Simulation summary

| crystal | symmetry | method | result |
|---|---|---|---|
| Y2BiIrO8 | Cmmm | r2SCAN meta-GGA | magnitude of the Ir spin magnetic moment with spin-orbit coupling 0.76 Bohr magnetons |
| K₂MgU₂Se₆ | C2/m | r2SCAN+rVV10 | magnitude of the U spin magnetic moment with spin-orbit coupling 1.88 Bohr magnetons; total spin moment (SOC included) 3.78 μB per formula unit |
| CaNpCl6 | R-3 | r2SCAN+rVV10 | magnitude of the Np spin magnetic moment with spin-orbit coupling 2.72 Bohr magnetons; total spin moment (SOC included) 2.87 μB per formula unit |
| Co₂Te₃ | R3̄c | r2SCAN meta-GGA | magnitude of the Co spin magnetic moment with spin-orbit coupling 1.15 Bohr magnetons; total spin moment (SOC included) 1.95 μB per formula unit |
| Mn₃Fe₂Sn(PO₄)₆ | P1 | r2SCAN+U | magnitude of the Fe spin magnetic moment with spin-orbit coupling 3.48 Bohr magnetons; total spin moment (SOC included) 5.00 μB per formula unit |
| CoRh₆Pt₂ | C2/m | r2SCAN meta-GGA | magnitude of the Co spin magnetic moment with spin-orbit coupling 2.30 Bohr magnetons; magnitude of the Rh spin magnetic moment with spin-orbit coupling 0.36 Bohr magnetons; total spin moment (SOC included) 4.59 μB per formula unit |
| Ce2BiSbTe2 | P-4m2 | r2SCAN+rVV10 | magnitude of the Ce spin magnetic moment with spin-orbit coupling 1.00 Bohr magnetons |
| HgNp(SO₄)₂ | P3̄m1 | r2SCAN+rVV10 | magnitude of the Np spin magnetic moment with spin-orbit coupling 2.47 Bohr magnetons |